Calculated properties

compound & system & method & remark & result \\
\hline
gas-phase reaction tmeda → CH3N(CH3)CHCH2 + HN(CH3)2 & tmeda: tetramethylethylenediamine & r²SCAN-D4//PBE0-D3(BJ) & not checked against measurements & Δ_rH(298 K) 46.2 kJ/mol \\
gas-phase reaction Ni(CH2CHCH2)2 → Ni(CH2CHCH2) + CH2CHCH2 & - & rev-vdW-DF2//PBE0-D3(BJ) & not checked against measurements & Δ_rH(298 K) 355.7 kJ/mol \\
gas-phase reaction Co(MeCp)2 + NH3 → Co(MeCp)(NH2) + MeCpH & - & CCSD(T)//PBE0-D3(BJ) & not checked against measurements; a ground state's spin is unsure; a large T1 diagnostic & ΔH_rxn at 298 K 188.7 kJ/mol \\
gas-phase reaction SiBr2(CH3)2 → SiBr(CH3)2 + Br & - & PBE0-D3(BJ) & not checked against measurements & Δ_rH(298 K) 394.0 kJ/mol; reaction entropy at 298 K and 1 bar 146 J/(mol K) \\
H + AlF3 → HF + AlF2 (abstraction, gas phase) & - & ωB97M-V//ωB97X-D3(BJ) & - & Δ_rH(298 K) 85.9 kJ/mol; free enthalpy of reaction Δ_rG at 100 °C and 1 bar 68.4 kJ/mol; free enthalpy of reaction Δ_rG at 200 °C and 1 bar 64.1 kJ/mol; free enthalpy of reaction Δ_rG at 300 °C and 1 bar 59.9 kJ/mol; free enthalpy of reaction Δ_rG at 400 °C and 1 bar 56.0 kJ/mol \\
gas-phase reaction AlCl2(StBu) → AlCl2(SH) + Me2C=CH2 & - & ωB97M(2)//PBE0-D3(BJ) & not checked against measurements & ΔH_rxn at 298 K 73.2 kJ/mol \\
gas-phase reaction SiH2Br2 → SiH2Br + Br & - & r²SCAN+rVV10//PBE0-D3(BJ) & not checked against measurements & Δ_rH(298 K) 376.3 kJ/mol \\
gas-phase reaction Y(nPr)3 → YH(nPr)2 + propene & - & ωB97M-V//PBE0-D3(BJ) & not checked against measurements & ΔH_rxn at 298 K 101.7 kJ/mol; reaction free energy at 298 K and 1 bar 49 kJ/mol; reaction free energy at 500 K and 1 bar 11 kJ/mol; reaction free energy at 700 K and 1 bar -27 kJ/mol \\
the gas-phase reaction InEt2(hmds) + HF → InEtF(hmds) + C2H6 & hmds: bis(trimethylsilyl)amido & PBE0-D3(BJ) & not checked against measurements & ΔH_rxn at 298 K -100.0 kJ/mol; reaction entropy at 298 K and 1 bar 11 J/(mol K) \\
gas-phase reaction V(OEt)4 → VH(OEt)3 + MeCHO & - & r²SCAN-D4//PBE0-D3(BJ) & not checked against measurements & ΔH_rxn at 298 K 208.8 kJ/mol \\
the gas-phase reaction SiH4 → SiH3 + H & - & r²SCAN-D4//PBE0-D3(BJ) & not checked against measurements & Δ_rH(298 K) 366.0 kJ/mol \\
gas-phase reaction Al(CH3CH(CH3)O)(C2H5)2 → AlH(CH3CH(CH3)O)(C2H5) + C2H4 & - & ωB97M(2)//PBE0-D3(BJ) & the same calculation in ωB97M-V missed its lab check & Δ_rH(298 K) 119.9 kJ/mol \\
gas-phase reaction Si(OCH3)3(CH2CH2CH3) + SiH(NH2)3 → SiH(OCH3)2(CH2CH2CH3) + Si(NH2)3(OCH3) & second reactant: a molecular model of a hydride on nitride; surface modeled: silicon nitride & PBE0-D3(BJ)//ωB97X-D3(BJ) & not checked against measurements & Δ_rH(298 K) 1.0 kJ/mol \\
the gas-phase ligand exchange MoO2I2 + AlCl3 → MoO2ClI + AlCl2I & - & CCSD(T)//ωB97X-D3(BJ) & not checked against measurements & Δ_rH(298 K) 18.5 kJ/mol \\
gas-phase reaction Ta(NtBu)(NMe2)3 + H2 → Ta(NtBu)H(NMe2)2 + HNMe2 & - & ωB97M(2)//PBE0-D3(BJ) & not checked against measurements & ΔH_rxn at 298 K 84.0 kJ/mol \\
gas-phase reaction As(OEt)3 + HF → AsF(OEt)2 + EtOH & - & ωB97M-V//PBE0-D3(BJ) & not checked against measurements & ΔH_rxn at 298 K -31.1 kJ/mol; reaction free energy at 298 K and 1 bar -40 kJ/mol; reaction free energy at 500 K and 1 bar -48 kJ/mol; reaction free energy at 700 K and 1 bar -56 kJ/mol \\
gas-phase reaction RuCp2 + SiH(NH2)3 → RuHCp + Si(NH2)3(cyclo[CHCHCHCHCH]) & second reactant: a molecular model of a hydride on nitride; surface modeled: silicon nitride & PBE0-D3(BJ)//ωB97X-D3(BJ) & not checked against measurements & Δ_rH(298 K) 340.3 kJ/mol \\
gas-phase reaction Al(CH3CH(CH2)CH3)2Br → AlH(CH3CH(CH2)CH3)Br + CH3C(CH2)CH3 & - & CCSD(T)//PBE0-D3(BJ) & the same calculation in ωB97M-V missed its lab check & Δ_rH(298 K) 108.3 kJ/mol \\
the gas-phase reaction SiHMe(OEt)2 → SiHMe(OH)(OEt) + C2H4 & - & r²SCAN-D4//PBE0-D3(BJ) & not checked against measurements & ΔH_rxn at 298 K 62.0 kJ/mol \\
the gas-phase reaction Zn(N(CH3)2)(C2H5) → ZnH(C2H5) + CH3NCH2 & - & r²SCAN+rVV10//PBE0-D3(BJ) & not checked against measurements & Δ_rH(298 K) 111.3 kJ/mol \\
gas-phase formation of Cu(SiCl3) and SiCl4 from CuCl and Si2Cl6 by silylation & - & r²SCAN-D4//ωB97X-D3(BJ) & not checked against measurements & Δ_rH(298 K) -49.7 kJ/mol \\
the gas-phase reaction Al(CH3O)Cl2 → AlCl2 + CH3O & - & RPBE//PBE0-D3(BJ) & not checked against measurements & Δ_rH(298 K) 402.4 kJ/mol \\
gas-phase reaction Mo(CH2CHCH2)4 → Mo(CH2CHCH2)2(CH2CHCH) + CH3CHCH2 & - & rev-vdW-DF2//PBE0-D3(BJ) & not checked against measurements & Δ_rH(298 K) 144.3 kJ/mol \\
gas-phase reaction Al(CH3O)(CH3)2 → Al(CH3O) + C2H6 & - & r²SCAN+rVV10//PBE0-D3(BJ) & not checked against measurements & Δ_rH(298 K) 124.1 kJ/mol \\
gas-phase reaction HfI4 + Si(CH3)(OSiH3)3 → Hf(CH3)I3 + SiI(OSiH3)3 & second reactant: a molecular model of a methyl; surface modeled: a low-k organosilicate & PW6B95-D3(BJ)//ωB97X-D3(BJ) & not checked against measurements & Δ_rH(298 K) 109.0 kJ/mol \\
gas-phase reaction SiMe(OMe)3 + HF → SiF(OMe)3 + CH4 & - & ωB97M-V//PBE0-D3(BJ) & - & ΔH_rxn at 298 K -149.5 kJ/mol; reaction free energy at 298 K and 1 bar -145 kJ/mol; reaction free energy at 500 K and 1 bar -142 kJ/mol; reaction free energy at 700 K and 1 bar -138 kJ/mol \\
the gas-phase reaction RhCl(CO)2 → RhCl(CO) + CO & - & optB88-vdW//PBE0-D3(BJ) & not checked against measurements; spin-orbit coupling is treated only roughly & Δ_rH(298 K) 246.7 kJ/mol \\
the gas-phase reaction CHICO → CHI + CO & - & ωB97M(2)//PBE0-D3(BJ) & not checked against measurements; a ground state's spin is unsure & Δ_rH(298 K) 279.5 kJ/mol \\
the gas-phase reaction SiH2I2 → SiHI + HI & - & CCSD(T)//PBE0-D3(BJ) & - & ΔH_rxn at 298 K 249.5 kJ/mol \\
gas-phase reaction Ir(EtCp)(C2H4)2 + H2 → IrH(C2H4)2 + EtCpH & - & CCSD(T)//PBE0-D3(BJ) & not checked against measurements & ΔH_rxn at 298 K 202.7 kJ/mol \\
the gas-phase reaction Rh(Me-amd)(CO)2 → Rh(CO)2 + Me-amd & Me-amd: N,N'-dimethylacetamidinate & ωB97M-V//PBE0-D3(BJ) & not checked against measurements; unsure, as CCSD(T) disagrees & Δ_rH(298 K) 369.4 kJ/mol \\
gas-phase reaction SiMe3(NHMe) → SiHMe3 + HN=CH2 & - & PBE0-D3(BJ) & not checked against measurements & ΔH_rxn at 298 K 173.2 kJ/mol; reaction entropy at 298 K and 1 bar 144 J/(mol K) \\